DFT results

| crystal | case | method | median speed (heat carriers along the best direction) [km/s] | median lifetime (heat carriers along the best direction) [ps] |
|---|---|---|---|---|
| 4H-stannic sulfide | evaluated at temperature T = 300 K | r²SCAN+rVV10 | 2.5 | 16 |